Simulation summary

* Ge1 H2 K3 N1 O3 (P-1), neutral N vacancy (V_N), 40-atom host supercell: evGW0@r2SCAN calculated maximum gap around the Fermi energy 3.611 eV, calculated occupied-unoccupied gap 1.793 eV
* S3 Se1 Zr2 (Pmn21): HSE06+D3 a 3.689 Å, unit-cell parameter b 6.389 Å, c-axis length 12.36 Å, crystallographic density D_x 4.076 g/cc, mean distance to the closest neighbouring atom 2.572 Å, average layer-to-layer distance 6.181 Å
* Sr2Au3ZnGa4 (P-4m2), neutral Au-on-Zn antisite, 40-atom cell, from the pure elements: DFT-r2SCAN energy of formation -0.5 eV
* F1 Rb3 Te1 (Pm-3m): HLE17 calculated E_gap 3.1 eV
* Cu1 Ge1 Zr1(001) (P4/nmm), film 6.7 angstroms in thickness: BEEF-vdW (remark: doubtful: it includes the strain energy of another functional's geometry) E_surf 2.0 J/m^2
* As1 Te1 Y1(001) (Pnma), film 8.0 angstroms in thickness: BEEF-vdW (remark: doubtful: it includes the strain energy of another functional's geometry) E_surf 0.7 J/m^2
* PtTa2S4Se2 (C2/m), sheet, 2 layers: HSE06+D3(BJ) electronic density of states near the Fermi level (within about 0.2 eV) 0.115 states/eV per atom
* Al8 Au4 Ca1 Si1 (P4mm): DFT-HSE06 electronic density of states near the Fermi level (within about 0.4 eV) 0.229 states/eV per atom
* Fe2Pt5Pd5 (C2/m), neutral Fe-on-Pt antisite (next to 2 Fe, 7 Pd and 3 Pt), 36-atom cell, from the pure elements: DFT-PBEsol energy of formation 0.1 eV
* Hg2 S6 Te1 Zn5 (R3m), substitutional Br impurity at the S site (Br_S) (site 2 of 6), substituted fraction x = 1/18: r2SCAN+D3(BJ)-ATM (remark: doubtful) net spin magnetisation per cell 0.381 Bohr magnetons, highest spin magnetic moment among all atomic sites 0.023 Bohr magnetons
* Mo3 S6 Se4 W2 (Cm), neutral W vacancy (V_W) (next to 3 S and 3 Se), 30-atom host supercell: r2SCAN+D3(BJ) mean radial displacement of the defect's first coordination shell (positive outward) 0.039 Å, largest displacement magnitude among host-lattice atoms 0.365 Å
* RuCo2Pt2Al5 (Amm2): PBEsol+DMFT largest lasting magnetic moment of any d shell in the paramagnetic regime 0.233 Bohr magnetons, highest instantaneous on-site magnetic moment of the d electrons 1.354 Bohr magnetons, mass enhancement m*/m 1.312
* ScGa2AlN4 (P-4m2), neutral Ga vacancy, 32-atom cell: DFT-HSE06 (remark: doubtful: a hybrid seldom loses a moment, so this one has probably kept a false state from its start) calculated maximum gap around the Fermi energy 1.826 eV, calculated occupied-unoccupied gap 0.000 eV, net spin magnetisation per cell 0.000 Bohr magnetons, highest spin magnetic moment among all atomic sites 0.000 Bohr magnetons
* Mg2CdS2Se (Cmc21), (010) surface, 10.7 Å film: MS0 CBM depth below vacuum 3.3 eV
* strontium tellurate (SrTeO4) (I41/a), neutral Te vacancy (V_Te), supercell size: 24 atoms, reference: pure elements: DFT-PBEsol (remark: doubtful: it relaxed to a cell whose proportions differ from the given one's by over 8%) energy of formation 12.2 eV
* Au1 In1 Pt6 (P4/mmm), neutral Pt-on-Au antisite (Pt_Au), supercell size: 32 atoms, reference: pure elements: DFT-PBEsol energy of formation -0.3 eV